Computed values

formula; symmetry; system; theory; remark; result
hafnium tantalum silicide (HfTaSi4); Amm2, no. 38; -; PET-OMAD-S (machine-learned potential); without LO-TO splitting; top optical phonon 446 cm-1
Mo3S6Se2W; Cm, no. 8; -; DFT-LDA; -; hole mass (harmonic mean over directions) 0.750 m_e
magnesium zinc oxide (Mg3ZnO4); R-3m, no. 166; -; GW (G₀W₀@PBE); -; computed band gap 5.12 eV
scandium indium nitride (ScInN2); Cm, no. 8; -; PET-MAD-S 1.6+D3(BJ) (machine-learned potential); -; "shear modulus (Hill average) 125.0 GPa; Young's modulus (Hill average) 310.4 GPa"
tetragonal calcium chloride; -; 6 GPa; GGA-PBEsol; -; mean electron mass 0.81 m_e
hafnium zirconium titanium oxide (HfZr2TiO8); Pmm2, no. 25; -; GGA-PBEsol; -; energy of formation -3.41 eV/atom
GeSi4Sn3; P2, no. 3; (001)-plane biaxial strain: -1%; revPBE; -; density of states within about 0.2 eV of the Fermi level 0.023 states/eV per atom
molybdenum tantalum niobium carbide (MoTaNbC3); P3m1, no. 156; -; MACE-MPA-0 (machine-learned potential); -; volume 11.1 Å³/atom
AuPb2Sn2 intermetallic; Aea2, no. 41; -; r²SCAN; -; density of states within about 0.2 eV of the Fermi level 0.468 states/eV per atom
zirconium hafnium oxide (ZrHfO4); P-4m2, no. 115; -; HSE06@PBE; -; computed smallest direct gap 6.402 eV
Ga2Ge2O5; P-3m1, no. 164; -; rev-vdW-DF2; -; hole mass (harmonic mean over directions) 1.085 m_e
SiSn; R3m, no. 160; -; r²SCAN; -; density of states within about 0.2 eV of the Fermi level 0.089 states/eV per atom